With DFT-r2SCAN, we obtain for KBaGa (P-3m1) a photon-energy span of the hyperbolic band of 0.00 eV, a chroma C* of 8, a lightness index L* of 73, an a* of 1, a b* of 8 and a minimum principal-axis plasma energy ħω_p,min of 1.64 eV.
With DFT-r2SCAN, we obtain for L12 trinickel silicide a photon-energy span of the hyperbolic band of 0.00 eV, a chroma C* of 6, a lightness index L* of 86, an a* of -2, a b* of 5 and a minimum principal-axis plasma energy ħω_p,min of 1.99 eV.
Calculations on Nd$_{2}$Pd$_{2}$Ag (P4/mbm) with DFT-r2SCAN yield a photon-energy span of the hyperbolic band of 0.00 eV, a chroma C* of 7.1, a lightness index L* of 76, an a* of -2, a b* of 7 and a minimum principal-axis plasma energy ħω_p,min of 3.41 eV.
With r2SCAN+rVV10, we obtain for Pr$_{3}$InO (Pm-3m) a photon-energy span of the hyperbolic band of 0.00 eV, a chroma C* of 3, a lightness index L* of 81.7, an a* of -2, a b* of 2 and a minimum principal-axis plasma energy ħω_p,min of 4.03 eV.